First-principles data

Within LDA, L10 NiFe(110) (P4/mmm) (10.5-Å-thick slab) is found to have a net moment of 1.61 μB/atom. vacancy-ordered double perovskite Cs₂TeI₆(111) (13.4-Å-thick slab) was studied in PBE, where its ionization energy equals 5.77 eV.